Compound	System	Functional	Remark	Result
non-crystalline In–Ga–Zn oxide with [In]:[Ga]:[Zn] = 3:1:1	O atom (neighbours Ga at 1.81 Å (which has 4 O), In at 2.08 Å (6 O), In at 2.17 Å (5 O)), defect-free quenched configuration #4, spectral broadening 1 eV, measured ZnO peak used as the energy calibration standard	LAK with a full core hole on r2SCAN geometries	not checked against measurements; a learned potential made the glass	σ$_{peak}$ (O K-edge absorption, 1st of 4 peaks) 0.85 Mb; oxygen K-edge photoabsorption cross section at peak 2 of 4 0.65 Mb; peak absorption cross section σ$_{peak}$ at the oxygen K edge (3rd peak out of 4) 0.79 Mb; O K-edge XAS intensity at the top of peak 4 of 4 (as a cross section) 0.57 Mb
amorphous In-Ga-Zn oxide (In:Ga:Zn = 1:1:2)	O atom (neighbours Zn at 1.98 Å (which has 3 O), In at 2.08 Å (6 O), In at 2.16 Å (6 O); 3.37 Å from the defect) at an O vacancy (charge 0; the missing O was bonded to 1 In and 2 Zn; nearest metals In at 1.8 Å, Zn at 1.8 Å, Zn at 2.2 Å, Zn at 2.8 Å and In at 3.4 Å), 1 eV broadening, energy scale calibrated to ZnO's measured peak	r2SCAN with a full core hole	not checked against measurements; a learned potential made the glass	σ$_{peak}$ (O K-edge absorption, 1st of 3 peaks) 0.84 Mb; oxygen K-edge photoabsorption cross section at peak 2 of 3 0.77 Mb; peak absorption cross section σ$_{peak}$ at the oxygen K edge (3rd peak out of 3) 0.59 Mb